Simulation summary

r2SCAN+rVV10 gives monoclinic lanthanum yttriate (LaYO3) (P21/m) a structural energy difference relative to the Pnma form of 108.2 meV per atom.
mBJ gives orthorhombic aluminium oxide (Al2O3) (Cmc21) a calculated lowest direct bandgap of 6.505 eV. As measured, Al2O3 (sapphire, R-3c) has a band gap of 9.0 eV.
PBEsol+SOC predicts that tetragonal PdMn (P4/mmm) has an average DOS within approximately ±0.4 eV of the Fermi level of 0.552 states/eV per atom, a largest local spin magnetic moment μ_spin of 3.631 Bohr magnetons and a largest magnitude of the atomic orbital moment μ_L of 0.011 Bohr magnetons. In experiments on PdMn (CuAuI type, P4/mmm), the ordered moment is 4.4 μB (for Mn, 298 K, neutron diffraction).
SCAN gives cubic RhNa2 (Fm-3m) (at a pressure of 3 GPa) a net spin moment of 0.32 μ_B/atom.
LDA predicts that SrAgAl2Si (Imm2) has an average DOS within approximately ±0.4 eV of the Fermi level of 0.236 states/eV per atom.
LDA (VWN) predicts that Ca2Sn2AsP (P4mm) has an average DOS within approximately ±0.2 eV of the Fermi level of 0.239 states/eV per atom.
HSE06 gives omega-Fe (P6/mmm) an average DOS within approximately ±0.2 eV of the Fermi level of 0.418 states/eV per atom, a spin polarization around the Fermi energy of -47.31 % and a largest local spin magnetic moment μ_spin of 3.272 Bohr magnetons. As measured, Fe (γ (fcc), Fm-3m) has an ordered moment of 0.7 μB (for Fe, approximate, metastable γ-Fe at low temperature).
MACE-MPA-0 (machine-learned potential) predicts that cubic CoMnTe (F-43m) (remark: without LO-TO splitting) has an ω_max(Γ) of 216 cm⁻¹.